[r2SCAN+rVV10] clean Ru(0001), bis(1-dimethylamino-2-propoxo)copper adsorbed, slab cell with a surface area of 1.57 nm² (remark: the adsorbed molecule has a nearly broken bond): d_min(Cu_molecule–Ru_surface) = 2.44 Å, d_min(O_molecule–Ru_surface) = 2.07 Å, d_min(N_molecule–Ru_surface) = 2.33 Å, maximum fractional increase in the molecule's Cu-N bond length upon adsorption = 158 %, Bader charge of the adsorbate = -0.64 e